- CdMg$_{4}$S$_{4}$Te in R3m, No. 160, -1% biaxial strain in the (0001) plane: GGA-PBE strain normal to the (0001) plane 0.796 %
- GeSi$_{9}$ in R3m, No. 160, +1.5% biaxial strain in the (0001) plane: DFT-LDA strain normal to the (0001) plane -0.646 %